First-principles data

low-density amorphous InGaZnO$_{4}$ (5.53 g/cm³), O atom (bonded to 2 In and 2 Zn; 3.23 Å from the defect) at an O vacancy (charge 0; the missing O was bonded to 1 In and 2 Ga; nearest metals Ga at 1.6 Å, In at 1.7 Å, Ga at 2.5 Å, Zn at 3.0 Å and Ga at 3.5 Å) | DFT-r2SCAN (remark: such values missed their lab check; a learned potential made the glass) | electric quadrupole coupling constant C_Q of the O-17 nucleus: -4.02 MHz | quadrupolar asymmetry parameter η$_{Q}$: 0.25
α-cristobalite SiO2(101) with 4.9 F per nm², etch step (*O)SiF3 + FNO(g) → *ONO + SiF4(g) (FNO breaking the last Si-O back bond; once the site has reacted with 2 HF), 1.63 nm² cell | r2SCAN+rVV10 | Δμ per cell along the outward normal (final minus initial surface, any gaseous product removed): 0.31 e Å
Si(111), with one H on each top Si atom, then modified (H replaced by Cl: 7.8 per nm²), recoil ejection of Cl from the surface, kick along the outward normal to the Cl atom, which has 1 Cl-Si bond to the surface and is outermost, 1.15 nm² cell at 0 K, one trajectory after a recoil of 4.972 eV | r2SCAN molecular dynamics | vertical rise Δz of Cl at 10.26 fs: 0.51 Å | vertical rise Δz of Cl at 23.04 fs: 1.04 Å | vertical rise Δz of Cl at 39.4 fs: 1.57 Å | vertical rise Δz of Cl at 57.49 fs: 2.00 Å | vertical rise Δz of Cl at 85.31 fs: 2.52 Å
Al(CH$_{3}$) on Ru(10$\bar{1}$1) | rev-vdW-DF2 (remark: this method missed its lab check) | reaction energy of formation from solid aluminum, gaseous CH$_{4}$ and gaseous H$_{2}$: -1.50 eV
monoclinic hafnium dioxide [P2$_{1}$/c, no. 14], point defect Zr$_{Hf}$, lowest-energy configuration for each charge state | DFT-r2SCAN (remark: the supercell may bias an open shell's anisotropy; not checked against measurements) | strain derivative of the defect formation energy, dE_f/dε, for biaxial tension in the (001) plane, q = -1, E$_{F}$ at the VBM: -68 meV/% | slope of defect formation energy vs. tensile strain, uniaxial stress along [100], charge -1, Fermi level at the valence band edge: -64 meV/%
EtSH adsorbed on Mo(110), with half a layer of O in threefold hollows (2×1), coverage 0.89 per nm², intact | rev-vdW-DF2 (remark: not checked against measurements; at best metastable, as a reacted form is lower in r2SCAN+rVV10) | binding energy to the surface (negative if bound): -1.11 eV
bixbyite In2O3 [Ia-3], vacancy of In, on the In site with 6 O neighbours at a mean 2.19 Å, net spin 2 μB at charge +1 and 1 μB at charge 0 | HSE06 + one-dimensional multiphonon theory (remark: the same atoms are lower as another defect; the carrier changes its orbital on the way; other routes probably dominate; depends on where the coupling is taken; such values missed their lab check badly, and real capture can be far faster) | electron capture cross section by direct multiphonon emission at 300 K for the defect in charge state +1: 1e-15 cm² | electron capture cross section by direct multiphonon emission at 150 K for the defect in charge state +1: 5.8e-16 cm² | electron capture cross section by direct multiphonon emission at 450 K for the defect in charge state +1: 1.5e-15 cm² | nonradiative electron capture coefficient at 300 K, direct multiphonon emission, for a center initially in charge state +1: 2.6e-08 cm³/s | local Arrhenius activation energy of the electron-capture cross-section σ$_{n}$ at about 300 K, trap charge +1 before capture: 0.03 eV